Task: estimate the PET-OMat-S (machine-learned potential) result for the Bi_{Ge} defect in Al4 Ba2 Ga3 Ge1 in P-4m2 (1 in every 4 substituted).
Answer: ΔE_sub 0.64 eV

Task: estimate the DFT-HSE06 result for the (1 0 1) surface of Pt2 Rh5 in I4/mmm (d_slab = 8.0 Å) (remark: doubtful: it includes the strain energy of another functional's geometry).
Answer: surface energy per unit area 2.40 J m⁻²

Q: What does PET-OMat-S (machine-learned potential) give for the La_{Y}^× defect (site 3 of 5) in La1 Y14 Zr1 in P4/mmm (vs. pure elements, 32 atoms/cell)?
A: The E_form is 0.01 eV.

Task: estimate the DFT-r2SCAN result for the (1 0 0) surface of Ag2 Al1 B1 O4 in I-4 (d_slab = 7.2 Å).
Answer: surface energy per unit area 1.56 J m⁻²